Calculated properties

monoclinic SnGe$_9$ (space group No. 8), neutral missing Ge atom (site 5 of 9), 30-atom cell
functional: GFN1-xTB (tight binding)
DOS near E$_F$ (about ±0.4 eV): 0.279 states/eV per atom

FeS, Li substituting for Fe in a sheet, 5.56% Li
functional: DFT (PBE)
DOS near E$_F$ (about ±0.4 eV): 0.528 states/eV per atom